When the V-Rh compound V<sub>2</sub>Rh<sub>3</sub> (space group No. 139) is calculated with PBEsol, the electronic DOS in a window of about ±0.2 eV centered on the Fermi energy is 1.218 states/eV per atom. We ran PBEsol+DMFT on the Pt-Ni compound PtNi (space group No. 198) and found that its largest long-lived d-shell local moment in the paramagnetic state is 0.405 μ_B, its maximum short-time (τ = 0) d-shell moment is 1.080 μ_B and its quasiparticle mass enhancement is 1.730. When Mg3Cd3Se5Te (space group P3m1) is calculated with PET-OMat-S (machine-learned potential) (remark: without LO-TO splitting), the maximum zone-center phonon frequency (no LO-TO splitting) is 291 cm^-1. We ran HSE06 on Pb<sub>3</sub>CdTe<sub>4</sub> (lead cadmium telluride) (space group No. 166) (+1.2% biaxial strain parallel to (0001)) and found that its calculated E<sub>gap</sub> is 0.88 eV. When the K-Ga compound KGa<sub>6</sub> (space group No. 221) is calculated with PBEsol, the electronic DOS in a window of about ±0.2 eV centered on the Fermi energy is 0.397 states/eV per atom. We ran MS0 on Ba<sub>3</sub>Lu<sub>2</sub>O<sub>6</sub> (barium lutetium oxide) (space group No. 139) and found that its electron effective mass is 1.17 m_e. We ran PET-MAD-S 1.6 (machine-learned potential) on Mg5Se4Te (space group R3m) and found that its C<sub>44</sub> is 14.65 GPa, its Poisson's ratio (Hill) is 0.334, its longitudinal sound velocity v<sub>l</sub> (polycrystalline) is 4.441 km/s, its transverse elastic wave velocity in the polycrystal is 2.216 km/s and its elastic Debye temperature θ<sub>D</sub> is 244.5 K. We ran HSE06 on Pb<sub>2</sub>Sb<sub>2</sub>S<sub>3</sub>Po<sub>2</sub> (space group No. 164) and found that its calculated lowest direct band-gap energy E<sub>dir</sub> is 0.409 eV. When La<sub>2</sub>FeNiO<sub>6</sub> (lanthanum iron nickel oxide) (space group No. 148) is calculated with r2SCAN (remark: doubtful: the run may have ended in a false, metastable or unconverged electronic or spin state), the reflectance (589 nm) is 34.02 %, the n(589 nm) is 2.547, the extinction coefficient κ (λ = 589 nm) is 1.691, the n(193 nm) is 2.391 and the extinction coefficient κ (λ = 193 nm) is 1.116. When FeRu4In5 (space group P4/mmm) (at 2.5 GPa) is calculated with PBEsol, the unit cell dimension a is 3.183 Å, the unit-cell edge length c is 15.64 Å, the D<sub>calc</sub> is 10.84 g/cm^3, the nearest-neighbor distance averaged over all atoms is 2.731 Å, the shortest bond length from In to its first coordination sphere is 2.712 Å and the distance from In to its farthest first-shell neighbor is 3.183 Å. We ran MS-PBEl on KSc<sub>2</sub>NbO<sub>6</sub> (potassium scandium niobium oxide) (space group No. 12) (remark: doubtful: it includes the strain energy of another functional's geometry) and found that its formation energy per atom is -2.89 eV per atom. We ran BEEF-vdW on the Ta-Ni-Cd compound TaNi<sub>6</sub>Cd (space group No. 123) (-3% biaxial strain parallel to (001)) and found that its volume is 12.5 Å³/atom. We ran DD-RSH-CAM on C<sub>14</sub>H<sub>12</sub>N<sub>2</sub>O<sub>4</sub> (space group No. 2) and found that its calculated E<sub>gap</sub> is 5.82 eV. We ran AM05 on ordered Mg<sub>0.25</sub>Cd<sub>0.75</sub>O (space group No. 47) and found that its volume is 12.2 Å³/atom. When ordered ZnS<sub>0.75</sub>Se<sub>0.25</sub> (space group No. 115) is calculated with MACE-MPA-0 (machine-learned potential), the B<sub>0</sub> is 66 GPa. When ZnSnCl<sub>6</sub> (zinc tin chloride) (space group No. 147) is calculated with PET-MAD-S 1.6+D3(BJ) (machine-learned potential), the transverse elastic wave velocity in the polycrystal is 1.414 km/s and the elastic Debye temperature θ<sub>D</sub> is 165.1 K. When alpha-NbO<sub>2</sub> (-1% biaxial strain parallel to (001)) is calculated with DSH, the calculated lowest direct band-gap energy E<sub>dir</sub> is 1.686 eV. When LaAgC (lanthanum silver carbide) (space group No. 129) is calculated with r2SCAN, the D<sub>calc</sub> is 6.422 g/cm^3, the nearest-neighbor distance averaged over all atoms is 2.580 Å, the unit cell dimension a is 3.924 Å, the unit-cell edge length c is 8.689 Å and the mean distance d<sub>avg</sub> of the 4 nearest atoms from the C site is 2.444 Å. We ran OFR2 on GeSn<sub>11</sub> (space group No. 157) and found that its electronic DOS in a window of about ±0.4 eV centered on the Fermi energy is 0.075 states/eV per atom. We ran LDA on Bi$_{2}$Zn$_{4}$CsAs (space group P4/mmm) and found that its electronic DOS in a window of about ±0.2 eV centered on the Fermi energy is 0.227 states/eV per atom. We ran r2SCAN on the Gd-Sn compound Gd<sub>3</sub>Sn<sub>7</sub> (space group No. 65) and found that its formation energy per atom is -0.55 eV per atom. We ran HSE06 on the Mn-Ni-Bi compound Mn<sub>6</sub>NiBi<sub>2</sub> (space group No. 189) (-3% biaxial strain parallel to (10-10)) and found that its calculated E<sub>gap</sub> is 0.00 eV. We ran AM05 on Zn2HgS2Te (space group I-4m2) (at 1.5 GPa) and found that its directionally averaged hole effective mass (harmonic mean) is 0.180 m_e. We ran MACE-MPA-0 (machine-learned potential) on HfZr<sub>2</sub>NbO<sub>8</sub> (hafnium zirconium niobium oxide) (space group No. 139) and found that its B<sub>0</sub> is 245 GPa.